{"formula": "RuGaC", "sg": "No. 11", "xc": "r²SCAN", "⟨d_NN⟩ (Ga site, 2-fold coordination) [Å]": 2.338}